## Si vacancy near the interface of nitrided SiO2 on Si0.75Ge0.25(110) strained to Si, 8.5 Å into the Si0.75Ge0.25 from interface 1, at a site bonded to 3 Ge + 1 Si
hybrid DFT (HSE06) results
remark: one site in one model; one charge is only metastable; this method missed its lab check
vertical trap level above E_V of Si₀.₇₅Ge₀.₂₅, charge state +2 → +1: -0.08 eV
relaxation energy after the vertical transition from charge +2 to +1: 0.16 eV
vertical trap level above E_V of Si₀.₇₅Ge₀.₂₅, charge state +1 → +2: -0.38 eV
relaxation energy after the vertical transition from charge +1 to +2: 0.15 eV
1D configuration coordinate offset ΔQ, charge states +2/+1: 4.6 amu^½ Å